{"formula": "metal–ligand bond scission on Rh(111) (Rh(cyclo[C(CHCH3)CHCHCHCH])(cod)* → Rh(cod)* + cyclo[C(CHCH3)CHCHCHCH]*)", "case": "cod: 1,5-cyclooctadiene", "xc": "r2SCAN+rVV10//rev-vdW-DF2", "remark": "this method puts whole depositions too far uphill; the slab's lower magnetic state isn't used", "reaction energy (each species adsorbed separately) [eV]": -0.78}
{"formula": "the gas-phase reaction BiCl3 + NH3 → BiCl2(NH2) + HCl", "xc": "PBE0-D3(BJ)", "remark": "not checked against measurements", "reaction enthalpy at 298 K [kJ/mol]": 82.8, "reaction entropy at 298 K and 1 bar [J/(mol K)]": 12}
{"formula": "Mg on Zn's site with added H near the interface of amorphous HfO2 on amorphous InGaZn4O7", "case": "2.3 Å into the amorphous InGaZn4O7 from interface 1", "xc": "HSE06", "remark": "one site in one model; not checked against measurements", "passivation reaction energy (negative if exothermic) exchanging atoms with H2 molecules (Fermi level at mid-gap of amorphous InGaZn4O7) [eV]": -2.05}
{"formula": "Al(NMe2)3 adsorbed on bare anatase TiO2(101)", "case": "coverage 0.86 per nm², reacted: split into AlC4H12N2 (on O and Ti) and C2H6N (on Ti), 1 Al-N bond opened", "xc": "r2SCAN+rVV10", "remark": "not checked against measurements; counts from the monomer, though the vapour can be largely dimers; other products may be lower", "reactive adsorption energy from the gas (negative if exothermic) [eV]": -3.51}
{"formula": "HfSiO4", "sg": "I41/amd", "case": "Sb on Si's site, in the growth that favours it most, with chemical potentials relative to the elements of -2.29 eV for Sb and -7.1 eV for Si", "xc": "r2SCAN with HSE06 band edges", "remark": "not converged with the cell's size; not checked against measurements", "formation energy with Fermi level at valence band top (charge +1) [eV]": -0.53, "formation energy with Fermi level at valence band top (charge 0) [eV]": 3.23, "formation energy with Fermi level at valence band top (charge -1) [eV]": 7.16, "formation energy with Fermi level in mid gap [eV]": 3.09}
{"formula": "NbNiGe", "sg": "Pnma", "case": "r2SCAN structure, axes b < a < c", "xc": "PBEsol", "ballistic conductance per area (across the (111) plane) [×10¹⁵ S/m²]": 0.365}
{"formula": "bare tungsten(110)", "case": "reaction HfCp(NMe2)3 → Hf(C5H5)(NMe2)2* + NMe2* (HfCp(NMe2)3 = (cyclopentadienyl)tris(dimethylamido)hafnium) at a full inhibitor layer of ethanol (bound by EtOH → C2H5O* + ½ H2; 6.7 per nm²), less one molecule per cell,, 1.48 nm² cell", "xc": "rev-vdW-DF2//r2SCAN+rVV10", "remark": "not checked against measurements; a higher saddle may lie on the way; an unconfirmed saddle; the reference layer relaxed to a lower form", "transition-state energy (relative to the separated reactants) [eV]": 2.86, "shift of the transition-state energy by the inhibitor (inhibited less uninhibited surface, each at its best site) [eV]": 5.24}
{"formula": "Ir2Si", "sg": "Pnma", "case": "r2SCAN structure, axes b < a < c", "xc": "LAK + Boltzmann transport with a constant mean free path", "remark": "the same calculation in r2SCAN missed its lab check; a component's sign depends on the scattering that is assumed", "ordinary weak-field Hall coefficient at 295 K (negative if electron-like) (field along a) [×10⁻¹⁰ m³/C]": 2.32, "ordinary weak-field Hall coefficient at 295 K (negative if electron-like) (field along b) [×10⁻¹⁰ m³/C]": -0.547, "ordinary weak-field Hall coefficient at 295 K (negative if electron-like) (field along c) [×10⁻¹⁰ m³/C]": -1.04, "ordinary weak-field Hall coefficient at 295 K (negative if electron-like) (averaged over directions) [×10⁻¹⁰ m³/C]": 0.242}